Simulation summary

| compound | symmetry | functional | optical absorption edge at 1 μm⁻¹ (direct transitions only) [eV] | calculated offset of the absorption onset above the band gap [eV] | optical absorption edge at 10 μm⁻¹ (direct transitions only) [eV] | α_direct at λ = 589 nm [per μm] | theoretical maximum power conversion efficiency of a 0.5 μm thick solar cell from direct absorption [%] |
|---|---|---|---|---|---|---|---|
| trigonal CsMnPuF6 | P312 | r2SCAN+U shifted to the HSE06 gap | 5.74 | 2.02 | 7.02 | 0.00 | 0.0 |
| tetragonal AgPa2NbO8 | I-4 | r2SCAN shifted to the HSE06 gap | 3.59 | 0.15 | 3.77 | 0.00 | 0.9 |
| orthorhombic Cs(NH3)2NH2 | C222_1 | r2SCAN+rVV10 shifted to the HSE06 gap | 3.65 | 0.04 | 6.06 | 0.00 | 0.7 |
| trigonal Ra3MgTa2O9 | P-3m1 | r2SCAN shifted to the HSE06 gap | 5.13 | 0.18 | 5.42 | 0.00 | 0.0 |
| rhombohedral Li3Co4O8 | R-3m | r2SCAN+U shifted to the HSE06 gap | 2.79 | 0.17 | 3.15 | 0.00 | 6.2 |
| triclinic C16H28Cl6MnN4 | P-1 | r2SCAN+rVV10 shifted to the HSE06 gap | 4.76 | 0.48 | 5.85 | 0.00 | 0.0 |
| rhombohedral Li3CeS3 | R-3 | r2SCAN shifted to the HSE06 gap | 3.48 | 0.04 | 5.88 | 0.00 | 0.8 |
| trigonal TlAlGeO4 | P31c | r2SCAN shifted to the HSE06 gap | 5.34 | 0.10 | 5.47 | 0.00 | 0.0 |
| rhombohedral ordered Rb0.5Li0.5PbBr3 | R3 | r2SCAN+rVV10 shifted to the HSE06 gap | 3.62 | 0.12 | 3.91 | 0.00 | 0.8 |
| tetragonal NpTa4O12 | I4/mmm | r2SCAN shifted to the HSE06 gap | 3.60 | 0.04 | 4.76 | 0.00 | 0.8 |
| orthorhombic Ca2GeSe4 | Pnma | r2SCAN+rVV10 shifted to the HSE06 gap | 3.08 | 0.31 | 3.30 | 0.00 | 3.6 |
| K2MnF4 | I4/mmm | r2SCAN+U shifted to the HSE06 gap | 6.57 | 1.72 | 7.65 | 0.00 | 0.0 |
| triclinic Al9CrO12(BO3)2 | P1 | r2SCAN+U shifted to the HSE06 gap | 6.98 | 1.38 | 7.53 | 0.00 | 0.0 |
| orthorhombic WO3 | Pbcn | r2SCAN shifted to the HSE06 gap | 3.58 | 0.68 | 3.84 | 0.00 | 1.9 |
| orthorhombic Cs5TaS4Br2 | Amm2 | r2SCAN+rVV10 shifted to the HSE06 gap | 4.08 | 0.10 | 4.17 | 0.00 | 0.0 |
| monoclinic NaTi2O2(AsO4) | C2/c | r2SCAN shifted to the HSE06 gap | 4.46 | 0.19 | 4.61 | 0.00 | 0.0 |